{"compound": "TiSe5", "space_group": "Cmcm", "method": "mBEEF", "589 nm reflectivity [%]": 47.73, "589 nm refractive index": 2.426, "imaginary refractive index (589 nm)": 2.613, "193 nm refractive index": 1.008, "imaginary refractive index (193 nm)": 1.495}
{"compound": "GaCdSc", "space_group": "P-6m2", "method": "OFR2", "589 nm reflectivity [%]": 50.40, "589 nm refractive index": 3.208, "imaginary refractive index (589 nm)": 2.857, "193 nm refractive index": 0.708, "imaginary refractive index (193 nm)": 2.121}
{"compound": "Cr2AlTiN4", "space_group": "Pmm2", "system": "under 4.5 GPa pressure", "method": "r2SCAN", "589 nm reflectivity [%]": 33.48, "589 nm refractive index": 2.910, "imaginary refractive index (589 nm)": 1.487, "193 nm refractive index": 2.274, "imaginary refractive index (193 nm)": 1.695}
{"compound": "Cd3SbBr3", "space_group": "Pm-3m", "system": "biaxial ε∥ = -2.4%, (111) plane", "method": "PBEsol", "589 nm reflectivity [%]": 29.24, "589 nm refractive index": 2.887, "imaginary refractive index (589 nm)": 1.101, "193 nm refractive index": 1.428, "imaginary refractive index (193 nm)": 1.285}